(101) tetragonal Pd5SnSi surface [P4/mmm] by DFT-r2SCAN → WF 4.48 eV
(114) tetragonal Mg2ZrCu surface [I4/mmm] by DFT-r2SCAN → WF 3.75 eV
(001) monoclinic Ti6In2O surface [C2/m] by DFT-r2SCAN → WF 4.36 eV
(11-22) hexagonal Hf5Ge3 surface [P6_3/mcm] by DFT-r2SCAN → WF 3.84 eV
(114) orthorhombic Sc3Ag4Al4 surface [Immm] by DFT (LDA) → WF 4.20 eV
Mg3Rh3Ga [Cmmm], (110) surface by DFT-r2SCAN → WF 3.50 eV
(311) monoclinic Ni5B2 surface [C2/c], non-spin-polarized by RPBE → WF 4.83 eV
(110) tetragonal TiIr3Al2 surface [P4/mmm] by DFT-r2SCAN → WF 4.86 eV
YIr2Si2 [I4/mmm], (001) surface by DFT-PBEsol → WF 2.94 eV
(11-20) rhombohedral Na2AgIn2 surface [R-3m] by DFT-r2SCAN → WF 2.65 eV
(110) tetragonal W5Si3 surface [I4/mcm] by DFT (LDA) → WF 4.97 eV
TlCu3Se3 [R-3], (11-23) surface by DFT-r2SCAN → WF 4.96 eV
(211) cubic Tm4Ir7Ge6 surface [Im-3m] by DFT-r2SCAN → WF 4.03 eV
Ti5Si4 [P41212], (101) surface by DFT-r2SCAN → WF 4.58 eV
(110) monoclinic Pd16B3 surface [C2/c] by DFT-r2SCAN → WF 4.78 eV
(110) cubic YPtBi surface [F-43m] by r2SCAN+rVV10 → WF 3.62 eV
(0001) rhombohedral YB surface [R-3m] by r2SCAN+D4 → WF 3.83 eV
HfPtZn2 [Fm-3m], (211) surface by DFT-r2SCAN → WF 4.25 eV
(101) tetragonal PdZn4 surface [I4/m] by DFT-r2SCAN → WF 4.29 eV
Ni2HfGe [Cmcm], (131) surface, no spin by DFT-r2SCAN → WF 4.32 eV
Ti6AlSb [Pm-3], (321) surface by DFT-r2SCAN → WF 3.62 eV
ScMo [Fd-3m], (100) surface by DFT-r2SCAN → WF 3.22 eV
(101) orthorhombic Pd2SnBi surface [Pmmn] by r2SCAN+rVV10 → WF 4.46 eV
Ba5YO6 [C2/m], (001) surface by DFT-r2SCAN → WF 2.69 eV